Q: What does SCAN give for orthorhombic chromium vanadate (Cmcm) (uniaxially strained by -1% along [001])?
A: The effective mass of electrons is 1.11 m_0.

Q: What does optB88-vdW give for ZrSi2O6 (C222)?
A: The effective mass of electrons is 0.63 m_0.

Task: estimate the DFT-LDA result for Sn₃GeO₄ (P2₁).
Answer: effective mass of electrons 0.33 m_0

Q: What does DFT (PBE) give for cubic diamond (carbon) (-0.5% (001) biaxial strain)?
A: The effective mass of electrons is 0.40 m_0.
As measured, unstrained C (diamond, Fd-3m) has an electron mass of 0.386 m_e (single crystal, conductivity, time-resolved cyclotron resonance).

Task: estimate the r2SCAN meta-GGA result for TiSiN₂O (Cc) (remark: doubtful).
Answer: effective mass of electrons 6.12 m_0

Task: estimate the r²SCAN+rVV10 result for PAsO4 (Pnma) (-2.4% biaxial strain in the (001) plane, other dimensions held).
Answer: effective mass of electrons 1.13 m_0

Q: What does DFT (PBEsol) give for TaVO₅ (Pm) (pressure: 4.5 GPa) (remark: doubtful)?
A: The effective mass of electrons is 1.20 m_0.

Task: estimate the r2SCAN meta-GGA result for K₄PbTe₃ (I4/mcm).
Answer: effective mass of electrons 0.15 m_0